Within mBEEF, a (100) film of SrAg2GaS4 (about 10 Å thick (on the ordered crystal's own axes)) is found to have a calculated band gap of 0.00 eV.
The (101) surface of YRh2Zn2 (P4/mbm) (11.2 Å film) was studied in hybrid DFT (HSE06), where its calculated band gap equals 0.00 eV.
the (110) Sr4ZnIn surface (P4/mmm) (5.6 Å thick) was studied in DFT-PBEsol, where its calculated band gap equals 0.00 eV.
Within vdW-DF2, MgLaNO (Pmc21) is found to have a calculated band gap of 1.02 eV.